Computed values

DFT (r2SCAN) gives the neutral indium vacancy in PdNi₂InSb (space group P3m1) (simulation box of 30 atoms) a N(E) within ~0.4 eV of EF of 0.568 states/eV per atom.

rMS-RPBEl predicts that substitutional chromium on the vanadium site (6-fold site) in V₃Mo₃B₄ (space group C2) (substituted fraction x = 1/9) has a N(E) within ~0.4 eV of EF of 0.453 states/eV per atom.